Simulation summary

Calculations on an In atom (neighbours O at 2.14, 2.14, 2.15, 2.15 and 2.19 Å; nearest metal Ga at 3.02 Å; 7.16 Å from the defect) at an O vacancy holding one H (charge 0; as H on metal; the missing O was bonded to 1 In and 2 Ga; nearest metals Ga at 1.8 Å, In at 2.1 Å, Ga at 2.8 Å, In at 3.5 Å and Ga at 3.7 Å) in a-InGaO (In:Ga = 1:1) with DFT (r2SCAN) (remark: not checked against measurements; a learned potential made the glass; it may ionize in a larger cell; this method's Ga and In couplings were 30 to 70% too small in two measured radicals; the isotropic part lacks core polarization; this form is never the stable one in HSE06) yield an isotropic ¹¹⁵In HFCC of 109 MHz, a principal ¹¹⁵In hyperfine coupling constant of least magnitude of 107 MHz, a ¹¹⁵In HFCC (intermediate-magnitude principal component) of 107 MHz and a largest-magnitude principal value of the ¹¹⁵In hyperfine tensor of 112 MHz.
Calculations on an In atom (neighbours O at 2.07, 2.18, 2.18, 2.20 and 2.32 Å; H at 2.00 Å; nearest metal In at 3.06 Å; 2.0 Å from the defect) at an O vacancy holding one H (charge 0; as H on metal; the missing O was bonded to 3 In; nearest metals In at 1.8 Å, In at 2.3 Å, In at 2.3 Å, Zn at 3.1 Å and In at 3.5 Å) in a-InZnO (In:Zn = 2:1) with LAK on r2SCAN geometries (remark: not checked against measurements; a learned potential made the glass; it may ionize in a larger cell; the isotropic part lacks core polarization; this form is never the stable one in HSE06) yield an isotropic ¹¹⁵In HFCC of 299 MHz, a principal ¹¹⁵In hyperfine coupling constant of least magnitude of 276 MHz, a ¹¹⁵In HFCC (intermediate-magnitude principal component) of 279 MHz and a largest-magnitude principal value of the ¹¹⁵In hyperfine tensor of 341 MHz.
With LAK on r2SCAN geometries, we obtain for an In atom (neighbours O at 2.09, 2.11, 2.17 and 2.21 Å; H at 1.86 Å; nearest metal Ga at 3.40 Å; 1.86 Å from the defect) at an O vacancy with one H 2.6 Å away (charge 0; as H on metal; the missing O was bonded to 2 In and 1 Ga; the metals nearest to the vacant site are Ga at 1.9 Å, In at 2.3 Å, In at 2.3 Å, Ga at 3.0 Å and In at 3.4 Å) in a-InGaO (In:Ga = 3:1) (remark: not checked against measurements; a learned potential made the glass; the isotropic part lacks core polarization; this form is never the stable one in HSE06) an isotropic ¹¹⁵In HFCC of -149 MHz, a principal ¹¹⁵In hyperfine coupling constant of least magnitude of -137 MHz, a ¹¹⁵In HFCC (intermediate-magnitude principal component) of -154 MHz and a largest-magnitude principal value of the ¹¹⁵In hyperfine tensor of -156 MHz.
Calculations on an In atom (neighbours O at 2.05, 2.10, 2.12 and 2.16 Å; nearest metal In at 3.13 Å; 2.19 Å from the defect) at an O vacancy (charge +1; the missing O was bonded to 3 In; nearest metals In at 2.2 Å, In at 2.3 Å, In at 2.8 Å, Zn at 3.6 Å and In at 3.7 Å) in a-InGaZnO (In:Ga:Zn = 10:1:1) with HSE06 on r2SCAN geometries (remark: not checked against measurements; a learned potential made the glass; it may ionize in a larger cell; this method's Ga and In couplings were 30 to 70% too small in two measured radicals; the isotropic part lacks core polarization; this form is never the stable one in HSE06) yield an isotropic ¹¹⁵In HFCC of 1003 MHz, a principal ¹¹⁵In hyperfine coupling constant of least magnitude of 971 MHz, a ¹¹⁵In HFCC (intermediate-magnitude principal component) of 973 MHz and a largest-magnitude principal value of the ¹¹⁵In hyperfine tensor of 1066 MHz.